TiN(001)/monoclinic HfO₂(010)/TiN(001) capacitor with excess oxygen (3.7 atoms/nm²), Si on Ti's site (0.4 Å outside the electrode's outer plane; nearest its centre are Si at 0.0 Å, O at 1.7 Å and N at 1.8 Å) in a stack
functional: PBEsol on r2SCAN geometries
remark: atoms' shifts narrowly missed their lab check; one small model of the interface
defect-induced initial-state O 1s core-level shift for one atom 1.7 Å from the defect center: 0.44 eV
defect-induced ΔE_B(N 1s) (initial state, averaged over 2 atoms 1.8 Å from the defect center, lower of 2 distinct values there): -0.29 eV
initial-state contribution to the defect-induced N 1s binding-energy shift ΔE_B of an individual atom 1.8 Å from the defect center (algebraically higher of 2 distinct shifts at that distance): -0.10 eV
defect-induced initial-state N 1s core-level shift for one atom 2.7 Å from the defect center: -0.45 eV
defect-induced initial-state Ti 2p core-level shift for one atom 2.7 Å from the defect center: -0.17 eV
defect-induced initial-state N 1s core-level shift for one atom 2.8 Å from the defect center: -0.39 eV

SiO2 on Si(001) (model 3), Si dangling bond (backed by three O) (charge +1; 3.3 Å into the amorphous SiO2 from the interface; nearest its centre are Si at 0.0 Å, O at 1.5 Å and O at 1.6 Å) in a stack
functional: PBEsol on HSE06 geometries
remark: atoms' shifts narrowly missed their lab check; one small model of the interface
initial-state O 1s BE shift due to the defect for the atom with the 3rd highest of 3 distinct values 4.0 Å from its center: 0.57 eV
defect-induced initial-state O 1s binding-energy shift for one atom 4.0 Å from the defect center (2nd highest value among 3 site types at that distance): 0.64 eV
defect-induced ΔE_B(O 1s) (initial state, one atom 4.0 Å from the defect center, highest of 3 distinct values there): 0.86 eV
defect-induced initial-state O 1s core-level shift for one atom 4.1 Å from the defect center: 0.87 eV